When tetragonal CrMn₂CuN (space group P4̄m2) is calculated with r2SCAN meta-GGA, the average Cr Bader charge is 0.83 e, the average Mn Bader charge is 0.77 e, the average Cu Bader charge is -0.69 e and the average N Bader charge is -1.69 e.
When orthorhombic Sr₂Pd₂Si (space group Fdd2) is calculated with r2SCAN meta-GGA, the average Sr Bader charge is 1.32 e, the average Pd Bader charge is -1.10 e and the average Si Bader charge is -0.45 e.
We ran r2SCAN meta-GGA on tetragonal TmFe₄Al₈ (space group I4/mmm) and found that its average Tm Bader charge is 1.47 e, its average Fe Bader charge is -2.05 e and its average Al Bader charge is 0.84 e.
When hexagonal Ta₆CoSn₂ (space group P6̄2m) is calculated with r2SCAN meta-GGA, the average Ta Bader charge is 0.62 e, the average Co Bader charge is -1.54 e and the average Sn Bader charge is -1.10 e.
When C11H10N2O3 (space group P21/m) is calculated with r2SCAN+rVV10, the average C Bader charge is 0.49 e, the average H Bader charge is 0.10 e, the average O Bader charge is -1.24 e and the average N Bader charge is -1.35 e.
When Ta2MoS6 (space group C2/m) is calculated with r2SCAN+rVV10, the average Ta Bader charge is 2.04 e, the average Mo Bader charge is 1.18 e and the average S Bader charge is -0.88 e.
We ran r2SCAN meta-GGA on tetragonal Sr₃Ca₄Mg (space group P4/mmm) and found that its average Sr Bader charge is 0.81 e, its average Ca Bader charge is -0.13 e and its average Mg Bader charge is -1.92 e.
We ran r2SCAN meta-GGA on HfCd2In (space group P4/mmm) and found that its average Hf Bader charge is 1.24 e, its average Cd Bader charge is -0.38 e and its average In Bader charge is -0.48 e.
When monoclinic Y₆SeS₅ (space group C2/m) is calculated with r2SCAN meta-GGA, the average Y Bader charge is 1.72 e, the average Se Bader charge is -1.57 e and the average S Bader charge is -1.75 e.
We ran r2SCAN meta-GGA on rhombohedral AuRhF₆ (space group R3̄) and found that its average Au Bader charge is 1.51 e, its average Rh Bader charge is 1.86 e and its average F Bader charge is -0.56 e.
We ran r2SCAN meta-GGA on ferroelectric orthorhombic ZrO₂ and found that its average Zr Bader charge is 2.69 e and its average O Bader charge is -1.35 e.
When rhombohedral La₃Ni₂Rh₇ (space group R3̄m) is calculated with r2SCAN meta-GGA, the average La Bader charge is 1.45 e, the average Ni Bader charge is -0.05 e and the average Rh Bader charge is -0.61 e.
We ran r2SCAN meta-GGA on tetragonal LuRu₄B₄ (space group I4₁/acd) and found that its average Lu Bader charge is 1.78 e, its average Ru Bader charge is -0.21 e and its average B Bader charge is -0.24 e.
We ran r2SCAN meta-GGA on tetragonal HfNi₄B₄ (space group P4₂/nmc) and found that its average Hf Bader charge is 1.94 e, its average Ni Bader charge is -0.11 e and its average B Bader charge is -0.38 e.
We ran r2SCAN meta-GGA on Ag5Zn6 (space group Immm) and found that its average Ag Bader charge is -0.28 e and its average Zn Bader charge is 0.24 e.
When LiTa2H6 (space group C2/m) is calculated with r2SCAN meta-GGA, the average Li Bader charge is 0.89 e, the average Ta Bader charge is 1.50 e and the average H Bader charge is -0.65 e.
When orthorhombic Mg₃Ni₂In₇ (space group Cmmm) is calculated with r2SCAN meta-GGA, the average Mg Bader charge is 1.47 e, the average Ni Bader charge is -0.88 e and the average In Bader charge is -0.38 e.
We ran r2SCAN meta-GGA on orthorhombic NiPdTe (space group Pnma) and found that its average Ni Bader charge is 0.07 e, its average Pd Bader charge is -0.16 e and its average Te Bader charge is 0.09 e.
We ran r2SCAN+U on cubic Rb₄CaNp₃O₁₂ (space group Im3̄m) and found that its average Rb Bader charge is 0.85 e, its average Ca Bader charge is 1.64 e, its average Np Bader charge is 2.83 e and its average O Bader charge is -1.13 e.
When cubic GaW₄S₈ (space group F4̄3m) is calculated with r2SCAN meta-GGA, the average Ga Bader charge is 1.31 e, the average W Bader charge is 1.38 e and the average S Bader charge is -0.85 e.
We ran r2SCAN meta-GGA on tetragonal Cs₂RbMnH₆ (space group I4/mmm) and found that its average Cs Bader charge is 0.78 e, its average Rb Bader charge is 0.78 e, its average Mn Bader charge is 1.21 e and its average H Bader charge is -0.59 e.
We ran r2SCAN meta-GGA on Mo2NiPt8 (space group C2/m) and found that its average Mo Bader charge is 1.10 e, its average Ni Bader charge is 0.50 e and its average Pt Bader charge is -0.34 e.
We ran r2SCAN+U on monoclinic NaBaCoF₆ (space group P2₁/c) and found that its average Na Bader charge is 0.91 e, its average Ba Bader charge is 1.76 e, its average Co Bader charge is 1.98 e and its average F Bader charge is -0.77 e.
When La2ScRhPd2Sn3 (space group Amm2) is calculated with r2SCAN meta-GGA, the average La Bader charge is 1.44 e, the average Sc Bader charge is 1.60 e, the average Rh Bader charge is -1.15 e, the average Pd Bader charge is -1.29 e and the average Sn Bader charge is -0.25 e.
We ran r2SCAN meta-GGA on tetragonal ordered IrGa₀.₅Al₀.₅ (space group P4/mmm) and found that its average Ir Bader charge is -1.59 e, its average Ga Bader charge is 0.89 e and its average Al Bader charge is 2.29 e.
We ran r2SCAN meta-GGA on Th2SbN2 (space group I4/mmm) and found that its average Th Bader charge is 2.32 e, its average Sb Bader charge is -1.19 e and its average N Bader charge is -1.72 e.
When tetragonal ordered Ba₀.₅Sr₀.₅ClF (space group P4mm) is calculated with r2SCAN meta-GGA, the average Ba Bader charge is 1.65 e, the average Sr Bader charge is 1.70 e, the average Cl Bader charge is -0.82 e and the average F Bader charge is -0.86 e.
When PdPt2Cu (space group P4/mmm) is calculated with r2SCAN meta-GGA, the average Pd Bader charge is 0.13 e, the average Pt Bader charge is -0.27 e and the average Cu Bader charge is 0.42 e.
When Cs2CeIn2As4 (space group C2/m) is calculated with r2SCAN+rVV10, the average Cs Bader charge is 0.74 e, the average Ce Bader charge is 1.64 e, the average In Bader charge is 0.66 e and the average As Bader charge is -1.11 e.
We ran r2SCAN+U on trigonal Co₃B₇O₁₃Cl boracite and found that its average Co Bader charge is 1.44 e, its average B Bader charge is 2.44 e, its average O Bader charge is -1.59 e and its average Cl Bader charge is -0.70 e.
When Ba5PdAg2 (space group C2/c) is calculated with r2SCAN meta-GGA, the average Ba Bader charge is 0.96 e, the average Pd Bader charge is -1.63 e and the average Ag Bader charge is -1.58 e.
When monoclinic K(NH₃)₂I (space group C2/c) is calculated with r2SCAN+rVV10, the average K Bader charge is 0.84 e, the average N Bader charge is -1.18 e, the average H Bader charge is 0.38 e and the average I Bader charge is -0.76 e.